Simulation summary

Q: What does r²SCAN+rVV10 give for a full inhibitor layer of (dimethylamino)trimethylsilane (bound by SiMe3(NMe2) → SiMe3(NMe2)*) on amorphous Al2O3 with a surface F density of 7.2 nm⁻² (A = 1.11 nm², θ = 0.9 molecules nm⁻²) (remark: one more molecule would fit; one patch of a glass that a learned potential made; the slab has a lower form)?
A: The average N-Al distance in the surface bonds is 2.02 Å, the Bader charge of the largest adsorbed moiety of a molecule, averaged over the molecules is 0.07 e and the difference in cell dipole moment, inhibited minus uninhibited surface (positive if its positive end points outward) is 0.84 e Å.